Computed values

Compound & Symmetry & Case & Theory & Average DOS within approximately ±0.4 eV of the Fermi level [states/eV per atom] & Strain energy Es [meV atom⁻¹] & Mean in-plane stress (negative in compression) [GPa] \\
\hline
HfZr5N6 & P2/m & +2.4% biaxial strain in the (001) plane, other dimensions held & PBEsol & 0.334 & 25.30 & 13.52 \\